{"formula": "aqueous [AuCl3(OH)]⁻ ion", "case": "square planar, spin multiplicity 1", "xc": "ωB97M-V/SMD//B3LYP-D4 with 12 explicit outer waters", "combined IAO charge of all outer-sphere H2O molecules [e]": -0.20}
{"formula": "aqueous-phase [Fe(C3H3NS)(H2O)5]3+", "case": "octahedral, sextet, ligand bound by 1 ring N; ligand, in any protonation state: thiazole", "xc": "ωB97M-V/SMD//B3LYP-D4 with 12 explicit outer waters", "combined IAO charge of all outer-sphere H2O molecules [e]": 0.87}
{"formula": "aqueous-phase [Y(C2H4NO2)(H2O)6]2+", "case": "dodecahedral, singlet, ligand bound by 1 amine N and 1 carboxyl O; ligand, in any protonation state: glycinate", "xc": "ωB97M-V/SMD//B3LYP-D4 with 12 explicit outer waters", "combined IAO charge of all outer-sphere H2O molecules [e]": 0.57}
{"formula": "aqueous [Sr(C6H5O7)(H2O)5]⁻", "case": "dodecahedral, singlet, ligand bound by 1 alcohol OH and 2 carboxyl O, protonated at coordinated alcohol O; ligand, in any protonation state: citrate", "xc": "ωB97M-V/SMD//B3LYP-D4 with 12 explicit outer waters", "combined IAO charge of all outer-sphere H2O molecules [e]": -0.25}
{"formula": "aqueous-phase [Ga(C5H5N)(H2O)5]3+", "case": "octahedral, singlet, ligand bound by 1 ring N; ligand, in any protonation state: pyridine", "xc": "ωB97M-V/SMD//B3LYP-D4 with 12 explicit outer waters", "combined IAO charge of all outer-sphere H2O molecules [e]": 0.89}
{"formula": "aqueous [Co(SO4)2(H2O)4]²⁻", "case": "octahedral, quartet, ligand bound by 2 sulfuryl O; ligand, in any protonation state: sulfate", "xc": "ωB97M-V/SMD//B3LYP-D4 with 12 explicit outer waters", "combined IAO charge of all outer-sphere H2O molecules [e]": -0.25}
{"formula": "aqueous [CoCl5(H2O)]²⁻", "case": "octahedral, singlet", "xc": "ωB97M-V/SMD//B3LYP-D4 with 12 explicit outer waters", "remark": "a species may have a lower form; a closed shell was kept, though an open one is lower", "combined IAO charge of all outer-sphere H2O molecules [e]": -0.28}
{"formula": "aqueous [Co(C2H8N2)(H2O)4]²⁺", "case": "octahedral, quartet, ligand bound by 2 amine N; ligand, in any protonation state: ethylenediamine", "xc": "ωB97M-V/SMD//B3LYP-D4 with 12 explicit outer waters", "combined IAO charge of all outer-sphere H2O molecules [e]": 0.43}
{"formula": "aqueous [ZrCl2(OH)2(H2O)2]", "case": "octahedral, singlet", "xc": "ωB97M-V/SMD//B3LYP-D4 with 12 explicit outer waters", "combined IAO charge of all outer-sphere H2O molecules [e]": 0.24}
{"formula": "[Ta(C3H2O4)(OH)3(H2O)] in aqueous solution", "case": "octahedral, singlet, ligand bound by 2 carboxyl O; ligand, in any protonation state: malonate", "xc": "ωB97M-V/SMD//B3LYP-D4 with 12 explicit outer waters", "combined IAO charge of all outer-sphere H2O molecules [e]": 0.10}
{"formula": "aqueous-phase [Co(C3H4N2)2(H2O)4]2+", "case": "octahedral, quartet, ligand bound by 2 ring N, protonated at ring N ×2; ligand, in any protonation state: pyrazole", "xc": "ωB97M-V/SMD//B3LYP-D4 with 12 explicit outer waters", "combined IAO charge of all outer-sphere H2O molecules [e]": 0.48}
{"formula": "[Hg(C2O4)(H2O)3] in aqueous solution", "case": "square pyramidal, singlet, ligand bound by 2 carboxyl O; ligand, in any protonation state: oxalate", "xc": "ωB97M-V/SMD//B3LYP-D4 with 12 explicit outer waters", "combined IAO charge of all outer-sphere H2O molecules [e]": 0.08}
{"formula": "[VF4(H2O)2] in aqueous solution", "case": "octahedral, S = 1/2", "xc": "ωB97M-V/SMD//B3LYP-D4 with 12 explicit outer waters", "combined IAO charge of all outer-sphere H2O molecules [e]": 0.28}
{"formula": "aqueous [VF3(H2O)3]⁺", "case": "octahedral, doublet", "xc": "ωB97M-V/SMD//B3LYP-D4 with 12 explicit outer waters", "combined IAO charge of all outer-sphere H2O molecules [e]": 0.59}
{"formula": "aqueous-phase [In(NH2OH)3(H2O)3]3+", "case": "octahedral, singlet, ligand bound by 3 O on N, protonated at amine N ×3; ligand, in any protonation state: hydroxylamine", "xc": "ωB97M-V/SMD//B3LYP-D4 with 12 explicit outer waters", "combined IAO charge of all outer-sphere H2O molecules [e]": 0.53}
{"formula": "[MoO2(C3H3O4)2(H2O)] in aqueous solution", "case": "octahedral, singlet, ligand bound by 3 carboxyl O, protonated at carboxyl O ×2; ligand, in any protonation state: malonate", "xc": "ωB97M-V/SMD//B3LYP-D4 with 12 explicit outer waters", "remark": "a species often fell apart among outer waters", "combined IAO charge of all outer-sphere H2O molecules [e]": 0.20}
{"formula": "aqueous [Ge(H3SiO4)(OH)4]⁻", "case": "trigonal bipyramidal, singlet, ligand bound by 1 O, protonated at O ×3; ligand, in any protonation state: silicate", "xc": "ωB97M-V/SMD//B3LYP-D4 with 12 explicit outer waters", "combined IAO charge of all outer-sphere H2O molecules [e]": -0.18}
{"formula": "aqueous-phase [Sc(NH3)(H2O)7]3+", "case": "square antiprismatic, singlet", "xc": "ωB97M-V/SMD//B3LYP-D4 with 12 explicit outer waters", "combined IAO charge of all outer-sphere H2O molecules [e]": 0.75}
{"formula": "[Fe(C3H4N2)(OH)(H2O)4]+ (solvent: water)", "case": "octahedral, quintet, ligand bound by 1 ring N, protonated at ring N; ligand, in any protonation state: imidazole", "xc": "ωB97M-V/SMD//B3LYP-D4 with 12 explicit outer waters", "combined IAO charge of all outer-sphere H2O molecules [e]": 0.12}
{"formula": "aqueous-phase [Cr(NH3)5(H2O)]3+", "case": "S = 3/2 state in an octahedral environment", "xc": "ωB97M-V/SMD//B3LYP-D4 with 12 explicit outer waters", "combined IAO charge of all outer-sphere H2O molecules [e]": 0.43}
{"formula": "aqueous-phase [Fe(NH3)(H2O)5]3+", "case": "oct., spin mult. 6", "xc": "ωB97M-V/SMD//B3LYP-D4 with 12 explicit outer waters", "combined IAO charge of all outer-sphere H2O molecules [e]": 0.91}
{"formula": "aqueous [Ni(H2P2O7)(H2O)5]", "case": "octahedral, triplet, ligand bound by 1 phosphoryl O, protonated at phosphoryl O ×2; ligand, in any protonation state: pyrophosphate", "xc": "ωB97M-V/SMD//B3LYP-D4 with 12 explicit outer waters", "combined IAO charge of all outer-sphere H2O molecules [e]": 0.16}
{"formula": "aqueous [TeO(H3SiO4)(OH)4]⁻ ion", "case": "octahedral, singlet, ligand bound by 1 O, protonated at O ×3; ligand, in any protonation state: silicate", "xc": "ωB97M-V/SMD//B3LYP-D4 with 12 explicit outer waters", "combined IAO charge of all outer-sphere H2O molecules [e]": -0.01}
{"formula": "[MoF(OH)(H2O)4]+ (solvent: water)", "case": "S = 3/2 state in an octahedral environment", "xc": "ωB97M-V/SMD//B3LYP-D4 with 12 explicit outer waters", "combined IAO charge of all outer-sphere H2O molecules [e]": 0.41}
{"formula": "aqueous [Au(C6H4N3)(H2O)]", "case": "linear, singlet, ligand bound by 1 ring N; ligand, in any protonation state: benzotriazole", "xc": "ωB97M-V/SMD//B3LYP-D4 with 12 explicit outer waters", "combined IAO charge of all outer-sphere H2O molecules [e]": 0.03}
{"formula": "aqueous-phase [Co(NH3)6]3+", "case": "oct., spin mult. 1", "xc": "ωB97M-V/SMD//B3LYP-D4 with 12 explicit outer waters", "combined IAO charge of all outer-sphere H2O molecules [e]": 0.36}
{"formula": "TiO(C2H2O3)(OH)2²⁻ (aq)", "case": "trigonal bipyramidal, singlet, ligand bound by 1 alcohol O and 1 carboxyl O; ligand, in any protonation state: glycolate", "xc": "ωB97M-V/SMD//B3LYP-D4 with 12 explicit outer waters", "combined IAO charge of all outer-sphere H2O molecules [e]": -0.68}
{"formula": "aqueous [Ni(NO3)3(H2O)3]⁻ ion", "case": "octahedral, triplet, ligand bound by 3 O; ligand, in any protonation state: nitrate", "xc": "ωB97M-V/SMD//B3LYP-D4 with 12 explicit outer waters", "combined IAO charge of all outer-sphere H2O molecules [e]": -0.05}
{"formula": "aqueous-phase [Fe(C5H5N)(H2O)5]3+", "case": "octahedral, sextet, ligand bound by 1 ring N; ligand, in any protonation state: pyridine", "xc": "ωB97M-V/SMD//B3LYP-D4 with 12 explicit outer waters", "combined IAO charge of all outer-sphere H2O molecules [e]": 0.87}
{"formula": "[Ru(HO2)2(H2O)4]+ (solvent: water)", "case": "octahedral, doublet, ligand bound by 2 O, protonated at O ×2; ligand, in any protonation state: peroxide", "xc": "ωB97M-V/SMD//B3LYP-D4 with 12 explicit outer waters", "combined IAO charge of all outer-sphere H2O molecules [e]": 0.45}
{"formula": "aqueous-phase [CrF(H2O)5]2+", "case": "S = 3/2 state in an octahedral environment", "xc": "ωB97M-V/SMD//B3LYP-D4 with 12 explicit outer waters", "combined IAO charge of all outer-sphere H2O molecules [e]": 0.75}
{"formula": "aqueous-phase [Au(C6H5N3)(OH)(H2O)2]2+", "case": "square planar, singlet, ligand bound by 1 ring N, protonated at ring N; ligand, in any protonation state: benzotriazole", "xc": "ωB97M-V/SMD//B3LYP-D4 with 12 explicit outer waters", "combined IAO charge of all outer-sphere H2O molecules [e]": 0.60}